Computed values

A C atom (in C7H11HfO2; bonded to 3 C and Hf) of the adsorbed product of the step O-Hf(MeCp)2(OMe)* + H2O → O-Hf(MeCp)(OH)(OMe)* + MeCpH (earlier: Hf(MeCp)2Me(OMe) binds at O-H and loses Me as CH4) on (101) face of alpha-cristobalite SiO2 carrying 4.9 hydroxyls per square nanometre as single silanols (θ = 0.61 nm⁻²) was studied in r2SCAN+rVV10 (remark: the product may have lower forms), where its smallest bond length d(C–C) equals 1.42 angstrom, its upper end of the C–C bond-length range equals 1.49 angstrom, its carbon–hafnium bond length equals 2.54 angstrom and its vertical position with respect to the top non-H surface atom prior to adsorption equals 2.8 angstrom.